[PBEsol + Landauer transport] F at the 52.2° Σ75 (3 -4 0)/(2 -11 10) asymmetric GB in bcc Mo, lowest-energy decoration found, 5.37 solute atoms per nm² (remark: the same calculation in r2SCAN missed its lab check on pure metals' clean boundaries; the solute changed the boundary's structure; a lower structure may exist): excess specific resistance relative to the clean boundary = 0.255 fΩ m², Sharvin-corrected specific resistance = 1.16 fΩ m², ⟨R⟩ for electrons impinging from the (3 -4 0) grain = 58.8 %, ⟨R⟩ for electrons impinging from the (2 -11 10) grain = 58.2 %, Landauer–Büttiker conductance per unit area = 0.5041 ×10¹⁵ S/m²
[DD-r²SCAN] indium gallium zinc oxide InGaZnO4 (space group P2/m, monoclinic), nitrogen-on-oxygen substitution (N_O), cation-ordered cell, O site with 2 Ga + 2 Zn neighbours and average bond length 2.03 Å, M = 1 μB at charge 0, M = 0 μB at charge -1: (-/0) acceptor level above the valence band = 2.86 eV, (-/0) acceptor level below the conduction band = 1.23 eV
[transition-state theory on rev-vdW-DF2//r²SCAN+rVV10] amorphous HfO2 with 6.7 OH/nm², reaction C5H7O2* + H2 → Hacac + H* at a full inhibitor layer of acetylacetone (enol) (bound by Hacac + OH* → C5H7O2* + H2O; 3.3 per nm²), supercell area 1.19 nm², p_gas = 10 Pa (remark: r2SCAN+rVV10 missed its lab check on layers' densities and losses; a lower path may exist; no saddle was found; one patch of a glass that a learned potential made; the loss may only thin the layer): log10 of net reaction events per site per second at 150 °C, disregarding competing reactions = -17.3, log10 of net reaction events per site per second at 250 °C, disregarding competing reactions = -12.3, log10 of net reaction events per site per second at 350 °C, disregarding competing reactions = -9.0, log10 of net reaction events per site per second at 450 °C, disregarding competing reactions = -6.5
[transition-state theory on HSE06-D3(BJ)//r²SCAN+rVV10] amorphous SiO2 with 4.1 OH per nm², reaction BuCCH → C6H10(HO)* (in which the surface's Si-O bond parts, with what it took from the surface in brackets; BuCCH = 1-hexyne), 1.45 nm² cell, gas at 10 Pa (remark: r2SCAN+rVV10 missed its lab check on sticking probabilities; one patch of a glass that a learned potential made; the slab has a lower form; with estimated vibrations): log10[k(250 °C)/s⁻¹] for the adsorbed precursor state reacting = -11.5
[r²SCAN on HSE06 geometries] diamond cubic Si, gold-nitrogen pair (Au_Si–N_Si), charge 0, spin 1, about C3v symmetry, nucleus: Si with 3 Si at 2.34 Å and 1 Au at 2.41 Å, 2.41 Å from the atom with the most spin, mean of 3 alike (remark: the ground state is unsure; the isotropic part lacks core polarization): isotropic part of the ²⁹Si hyperfine tensor = -51.2 MHz, anisotropic HF interaction constant b for ²⁹Si (defined by A∥ = a + 2b) = -14.5 MHz
[RPBE-D3//r²SCAN+rVV10] H2S adsorbate on a bare α-Al2O3(0001) slab, coverage 0.73 per nm², reacted: split into SH (on Al) and H (on O), 1 S-H bond opened (remark: not checked against measurements; other products may be lower): E_ads for reactive adsorption from the gas phase (negative if exothermic) = -1.56 eV
[rev-vdW-DF2] SiH3SiH2 on Ru(0001) with 5.9 preadsorbed O atoms per nm², 1.02 nm² of surface per periodic cell (remark: an adsorbate has partly split): net charge of the adsorbed species by Bader analysis = 0.65 e, change in surface work function after adsorption = -0.60 eV, largest harmonic frequency of the adsorbed species = 2150 cm^-1
[HSE06 on r²SCAN+rVV10 geometries] zinc blende Al0.67Sc0.33N doped with Hf on 6.25% of cation sites, charge-compensated by cation vacancies on 2.08% of cation sites, zero stress, one Al28Sc16Hf3N48 special quasirandom structure (SQS) (remark: not checked against measurements): relative energy (wurtzite phase = 0) = 146.8 meV per formula unit